First-principles data

CdSiMoO6 [P312]
functional: vdW-DF-C09
V/N: 11.2 Å³ per atom

Cu1 Ga2 In1 O4 [P6̄m2, #187], +1.6% biaxial strain in the (10-10) plane, other dimensions held
functional: PBEsol
average nearest-neighbour interatomic distance: 1.990 Å
minimum distance from O to its nearest neighbors: 1.866 Å
distance from oxygen to the furthest atom in its first coordination sphere: 2.308 Å

stannite-type Cu₂MnSnSe₄
functional: MACE-MPA-0 (machine-learned potential)
V/N: 24.3 Å³ per atom

K5 Na1 Te3 [P6̄2m, #189]
functional: SevenNet-0 (machine-learned potential)
ΔEf: -0.94 eV atom⁻¹

H2 Mg1 Mo1 O5 [P1̄, #2], +2% uniaxial strain along [001]
functional: PBE
strain energy per atom: 1.030 meV/atom
uniaxial tensile stress (negative in compression): 1.555 GPa

Lu1 Mg6 Sc1 [P6̄m2, #187]
functional: PBE
DOS near EF (about ±0.2 eV): 0.867 states/eV per atom

Au1 Mn1 [Pm3̄m, #221]
functional: LDA
V/N: 14.8 Å³ per atom

Pb2ZrTiO6 [Pmm2], -1.5% uniaxial strain along [010]
functional: PBEsol0
calculated band-gap energy: 4.03 eV

YScO3 [R3c]
functional: HSE06
calculated band-gap energy: 6.26 eV
expt.: YScO3 (amorphous): band gap = 6.0 eV (film)

2H-WSe₂, +1.5% biaxial strain in the (0001) plane
functional: rev-vdW-DF2
me*: 0.52 m_0

Ge2 Sb1 Te5 Y1 [P3m1, #156], at 2 GPa
functional: rev-vdW-DF2
remark: doubtful
me*: 0.39 m_0

Cd2HgSe3 [I-4m2]
functional: PBEsol
calculated band-gap energy: 0.00 eV

Hg1 Pb1 Te2 [R3̄m, #166]
functional: PBEsol
V/N: 30.1 Å³ per atom

CoAuSn8 [C222], -1% uniaxial strain along [100]
functional: LDA (VWN)
calculated band-gap energy: 0.00 eV

1T-TaSe2 [P-3m1], +2% biaxial strain in the (0001) plane
functional: r2SCAN+rVV10
DOS near EF (about ±0.2 eV): 0.586 states/eV per atom
average vF: 4.744 10⁵ m/s
strain energy per atom: 8.760 meV/atom
mean in-plane stress σ∥ (positive = tensile): 3.048 GPa

As1 Fe1 Na1 [P4/nmm, #129], +2% uniaxial strain along [001]
functional: WC
remark: doubtful
V/N: 17.4 Å³ per atom